DFT results

At the r²SCAN level, Ag3IF3 [C2/m, no. 12] shows an absorption of a small sphere in water (400 to 700 nm) of 15 μm²/μm³ and an absorption of a small sphere in water (700 to 1350 nm) of 15 μm²/μm³.

According to r²SCAN, Ca4PtGa [C2/c, no. 15] has a plasma frequency of 2.38 eV, a rms Fermi velocity of 3.16 ×10⁵ m/s, a resistivity times mean free path of 30.1 ×10⁻¹⁶ Ω m², a lowest plasma frequency of 2.24 eV, a highest plasma frequency of 2.64 eV and a resistivity times mean free path along best axis of 26.6 ×10⁻¹⁶ Ω m².